Simulation summary

Compound, Space group, System, Functional, Threshold energy for strong absorption (10 per micrometer) [eV], Reflectance at 589 nm [%], Refractive index at 589 nm, Extinction coefficient at 589 nm, Refractive index at 193 nm, Extinction coefficient at 193 nm
H4PdO2I2, Pmna, at 2.5 GPa, rev-vdW-DF2, 0.691, 29.61, 2.585, 1.356, 2.382, 1.170
CuNbO3, P21/c, -, HSE12s, 2.471, 26.01, 3.082, 0.004, 2.706, 1.032